Calculated properties

formula; symmetry; method; vibrational free energy at 50 K [meV atom⁻¹]; vibrational free energy at 100 K [meV atom⁻¹]; vibrational free energy at 200 K [meV atom⁻¹]; vibrational free energy at 298 K [meV atom⁻¹]; vibrational free energy at 600 K [meV atom⁻¹]; vibrational free energy at 1000 K [meV atom⁻¹]
YCo₂Ge₂; I4/mmm; r²SCAN; 35; 32; 16; -10; -134; -357
SrBiFeTiO₆; R3; r2SCAN+U; 58; 56; 45; 26; -69; -253
Sr₂NiTeO₆; I4/m; r2SCAN+U; 60; 58; 47; 28; -68; -252
Al₂Se₃; Cc; r²SCAN; 38; 34; 16; -12; -138; -365
YScSi₂O₇; C2; r²SCAN; 86; 85; 79; 66; -5; -153
Rb₂LuScS₄; P3̄m1; r2SCAN+rVV10; 32; 28; 9; -20; -154; -390
CsLuCdTe₃; Cmcm; r2SCAN+rVV10; 15; 5; -28; -74; -258; -562
Li₃BS₃; Pnma; r²SCAN; 59; 57; 46; 27; -70; -254
MgBeSe₂; I4̄2d; r²SCAN; 46; 43; 29; 5; -107; -314
V2Se9; C2/c; r2SCAN+rVV10; 30; 25; 4; -28; -170; -417
InGaO₃ II; -; r²SCAN; 66; 65; 57; 41; -43; -209
SrNi₄O₈; R3̄m; r2SCAN+U; 77; 76; 70; 58; -14; -164
6R-PbI₂; -; r2SCAN+rVV10; 8; -4; -46; -99; -309; -647
K₂Mg(SeO₃)₂; R3̄m; r²SCAN; 60; 57; 45; 24; -78; -268
Nd₂NiMnO₆; P2₁/c; r2SCAN+U; 63; 61; 53; 36; -51; -223
BaCuFeF₇; Cc; r2SCAN+U; 47; 44; 30; 7; -103; -308